DFT results

DFT (r2SCAN) run on Hg₂Be₃S₅ in R3m, #160 finished: hole effective mass mh* harmonically averaged over directions = 0.656 m₀
mBEEF run on Rb₂Ag₂ThO₄ in C2/m, #12 finished: hole effective mass mh* harmonically averaged over directions = 1.971 m₀